Computed values

a Mo Σ3(111) grain boundary with a vacancy at the loose site was studied in PET-MAD (a learned potential), where its segregation energy per defect equals -2.64 eV, its grain boundary excess energy equals 1.81 J/m^2 and its grain-boundary free volume equals 0.201 Å.